{"compound": "monoclinic Si2GeN4", "space_group": "P2_1/m", "method": "DFT-LDA", "shortest interatomic contact [Å]": 1.720}
{"compound": "monoclinic AsPTe3", "space_group": "C2/m", "system": "isolated sheet, layer count 1", "method": "r2SCAN meta-GGA", "electron effective mass m* [m₀]": 0.13}
{"compound": "rock-salt KCl", "space_group": "Fm-3m", "system": "(110) surface, 11.3 Å film", "method": "PBE+D3(BJ)-ATM", "specific surface energy [J m⁻²]": 0.36, "lab value": "KCl (Fm-3m): surface energy = 0.11 J/m² (298 K)"}
{"compound": "chalcopyrite AgAlTe2 (110) surface", "system": "11.0 Å thick layer", "method": "PBEsol+D3(BJ)", "E_vac − E_CBM [eV]": 3.87}
{"compound": "rhombohedral GaP (0001) surface", "space_group": "R-3m", "system": "6.4 Å thick layer", "method": "GGA-PBE", "calculated direct band gap [eV]": 2.110, "lab value": "bulk GaP (F-43m): smallest direct gap = 2.88 eV (0 K, optical absorption)"}
{"compound": "monoclinic HfSnS2Se2", "space_group": "Cm", "method": "PBE+D3(BJ)", "lattice parameter along the a axis [Å]": 13.54, "lattice parameter b [Å]": 3.677, "lattice parameter c [Å]": 6.529, "crystal density [g/cm³]": 6.012, "mean distance to the closest neighbouring atom [Å]": 2.582, "β angle of the conventional unit cell [degrees]": 118.0}
{"compound": "IrCo6", "space_group": "C2/m", "system": "(100) surface, 8.2 Å film", "method": "GGA-PBE", "remark": "doubtful: it includes the strain energy of another functional's geometry", "specific surface energy [J m⁻²]": 2.55}
{"compound": "orthorhombic CsCNS (100) surface", "space_group": "Pnma", "system": "11.9 Å thick layer", "method": "PBE0@PBE", "E_vac − E_CBM [eV]": 0.74}
{"compound": "4H-CdI2", "system": "isolated sheet, 2-layer slab", "method": "PBE+D3(BJ)", "electron effective mass m* [m₀]": 0.46}
{"compound": "rhombohedral ScGaN2 (10-10) surface", "space_group": "R-3m", "system": "5.4 Å thick layer", "method": "r2SCAN meta-GGA", "valence band maximum below the vacuum level [eV]": 3.62}
{"compound": "tetragonal Ge9Si", "space_group": "I-4m2", "system": "Al at the Ge position (site 2 of 5), site fraction 1/27", "method": "mBJ", "calculated max. energy gap near EF [eV]": 0.853, "calculated energy gap between occupied and unoccupied states [eV]": 0.000}
{"compound": "rhombohedral CdZnGe2O6", "space_group": "R3", "system": "neutral vacant Ge site (site 2 of 2), 40-atom simulation cell, with respect to the elemental phases", "method": "GGA-PBEsol", "defect formation energy [eV]": 10.24}
{"compound": "trigonal CoPtNi", "space_group": "P3m1", "method": "CHGNet 0.3.0 (machine-learned potential)", "mean atomic volume [Å^3/atom]": 12.8}
{"compound": "Li4Si2PN3", "space_group": "Amm2", "method": "GGA-PBEsol", "reciprocal of the direction-averaged inverse hole effective mass [m₀]": 0.895, "ω_max(Γ) of the simulation cell [1/cm]": 1194}
{"compound": "LuAlO3", "space_group": "R3c", "system": "(11-20) surface, 5.2 Å film", "method": "MACE-MPA-0 (machine-learned potential)", "specific surface energy [J m⁻²]": 1.20}
{"compound": "B27-TiB", "method": "GGA-PBE", "D(E) averaged from about 0.2 eV below to about 0.2 eV above EF [states/eV per atom]": 0.496}